DFT results

Calculations on AsInTeZn (R3m, #160) (temperature: 300) with r2SCAN+rVV10 yield a lattice thermal conductivity along the most conductive direction at 300 K (BTE, r2SCAN) of 13.14 W m⁻¹ K⁻¹, a r2SCAN-BTE orientationally averaged lattice thermal conductivity at 300 K in the isotopically pure limit of 12.47 W m⁻¹ K⁻¹, a four-phonon scattering fraction for heat-carrying modes at 300 K from the Boltzmann transport equation with r2SCAN of 15.0 %, a r2SCAN BTE mean free path Λ50 at 50% thermal conductivity accumulation at 300 K of 201.3 nm, a κph,a (300 K, r2SCAN BTE) of 13.14 W m⁻¹ K⁻¹ and a lattice thermal conductivity along the b axis at 300 K (BTE, r2SCAN) of 13.14 W m⁻¹ K⁻¹.